First-principles data

| Compound | Case | Theory | Remark | Quadrupole coupling C_Q of ⁶⁷Zn [MHz] |
|---|---|---|---|---|
| amorphous InGaZnO₄ | Zn atom (bonded to 4 O; 3.29 Å from the defect) at an O vacancy (charge 0; the missing O was bonded to 2 In and 2 Ga; nearest metals In at 1.6 Å, Ga at 2.0 Å, Ga at 2.4 Å, In at 2.6 Å and Zn at 2.9 Å) | HSE06 on r2SCAN geometries | such values missed their lab check; a learned potential made the glass | -17.2 |